Calculations on Ag₉Cu₃Sn₄ [Pm, no. 6] ((010)-plane biaxial strain: -4.5%) with r²SCAN yield a longest distance from Ag to its first shell of neighbours of 3.030 Å and a strain normal to the (010) plane of 5.767 %.
With r²SCAN, we obtain for AgInSn [C2/m, no. 12] (ε_[001] = -1%, uniaxial) a longest distance from Ag to its first shell of neighbours of 2.921 Å.
Calculations on Ag₂SnSe₃ [Cmc2₁, no. 36] ((001)-plane biaxial strain: -3%) with r²SCAN yield a longest distance from Ag to its first shell of neighbours of 2.673 Å and a strain normal to the (001) plane of 3.019 %.
Calculations on C2H3AgClN [P21/m] (at 4.5 GPa) with HSE06+D3 yield a longest distance from Ag to its first shell of neighbours of 2.030 Å and a change in volume of -20.00 %.
Calculations on Ir4AgCu [Amm2] (-2.4% uniaxial strain along [010]) with r²SCAN yield a longest distance from Ag to its first shell of neighbours of 2.786 Å and a mean transverse strain of 0.671 %.
With r²SCAN, we obtain for La₂Pt₃Ag₃ [Amm2, no. 38] ((001)-plane biaxial strain: +1.2%) a longest distance from Ag to its first shell of neighbours of 3.530 Å and a strain normal to the (001) plane of -1.605 %.
Calculations on Pd4Ag5 [Immm] (-1.5% biaxial strain in the (100) plane) with r²SCAN yield a longest distance from Ag to its first shell of neighbours of 2.900 Å and a strain normal to the (100) plane of 1.589 %.
Calculations on Ag2GeS3 [Cc] (-1.5% biaxial strain in the (001) plane) with GGA-PBEsol yield a longest distance from Ag to its first shell of neighbours of 2.548 Å and a strain normal to the (001) plane of 1.579 %.
With r²SCAN, we obtain for Ag₃PSe₄ [Pmn2₁, no. 31] a longest distance from Ag to its first shell of neighbours of 3.249 Å.
Calculations on Ag₂SnSe₂Te [Cmc2₁, no. 36] (at 1 gigapascals) with HSE yield a longest distance from Ag to its first shell of neighbours of 2.812 Å and a change in volume of -2.262 %.
With HSE, we obtain for MgAg₂MnO₄ [P2/m, no. 10] ((001)-plane biaxial strain: -1.5%) a longest distance from Ag to its first shell of neighbours of 2.093 Å and a strain normal to the (001) plane of 0.542 %.
Calculations on CuAgC₄N₆ [Amm2, no. 38] with r²SCAN yield a longest distance from Ag to its first shell of neighbours of 2.039 Å.
Calculations on TaCoAg [Cmcm] (+0.8% uniaxial strain along [010]) with r²SCAN yield a longest distance from Ag to its first shell of neighbours of 3.346 Å and a mean transverse strain of -0.173 %.
With r²SCAN, we obtain for CuAg₅Sn₂ [Pm, no. 6] (ε_[001] = -0.5%, uniaxial) a longest distance from Ag to its first shell of neighbours of 3.050 Å.
Calculations on NbAu₆Ag [C2/m, no. 12] (ε_[001] = -1.2%, uniaxial) with r²SCAN yield a longest distance from Ag to its first shell of neighbours of 2.972 Å and a mean transverse strain of 0.507 %.
Calculations on V4AgAuS8 [Cm] (at 1.5 GPa) with r²SCAN yield a longest distance from Ag to its first shell of neighbours of 2.319 Å and a change in volume of -2.135 %.
Calculations on AgCu₄NiSn₂ [Pmm2, no. 25] (ε_[010] = -2%, uniaxial) with r²SCAN yield a longest distance from Ag to its first shell of neighbours of 2.990 Å and a mean transverse strain of 0.646 %.
Calculations on NiPtAg4Cu10 [Pm] (+3% uniaxial strain along [001]) with r²SCAN yield a longest distance from Ag to its first shell of neighbours of 2.932 Å and a mean transverse strain of -0.763 %.
With r²SCAN, we obtain for PbAg₂GeO₄ [I222, no. 23] (at 8 gigapascals) a longest distance from Ag to its first shell of neighbours of 2.281 Å and a change in volume of -7.071 %.
With r²SCAN, we obtain for Ag4Al3GaTe8 [Cm] (-3% uniaxial strain along [001]) a longest distance from Ag to its first shell of neighbours of 2.829 Å and a mean transverse strain of 0.994 %.
Calculations on AgAlSe₂O₈ [C2/m, no. 12] (at 4 gigapascals) with HSE yield a longest distance from Ag to its first shell of neighbours of 2.493 Å and a change in volume of -10.90 %.